Computed values

Pt2Ni2Ga3Al3 [Pm] was studied in DFT-PBE, where its unit-cell parameter a equals 5.100 Å, its lattice constant b equals 4.165 Å, its c-axis lattice parameter equals 7.223 Å, its calculated density equals 8.632 g cm⁻³, its average nearest-neighbor distance equals 2.489 Å and its angle β between the conventional lattice vectors a and c equals 90.05 deg. TiYO3 [P3m1, #156] (pressurized to 20 GPa) was studied in DFT-PBE, where its unit-cell parameter a equals 3.429 Å, its c-axis lattice parameter equals 5.281 Å, its calculated density equals 5.705 g cm⁻³, its average nearest-neighbor distance equals 2.079 Å, its shortest bond length from O to its first coordination sphere equals 1.964 Å and its distance from oxygen to the furthest atom in its first coordination sphere equals 2.826 Å. Within DFT (r2SCAN), BaSrZr2O6 [P4/mmm, #123] (under uniaxial strain of +1.6% in the [001] direction) is found to have a unit-cell parameter a of 5.892 Å, a c-axis lattice parameter of 4.244 Å, a calculated density of 5.674 g cm⁻³, an average nearest-neighbor distance of 2.264 Å, a shortest bond length from Zr to its first coordination sphere of 2.083 Å and a distance from zirconium to the furthest atom in its first coordination sphere of 2.122 Å. Mg3ZnO4 [P-6m2, #187] was studied in DFT-PBEsol, where its unit-cell parameter a equals 3.485 Å, its c-axis lattice parameter equals 8.460 Å, its calculated density equals 3.776 g cm⁻³ and its average nearest-neighbor distance equals 2.012 Å.